Simulation summary

crystal  space group  functional  mean electron effective mass [m_e]
trigonal C₅HfSi₄  No. 156  HSE06  1.03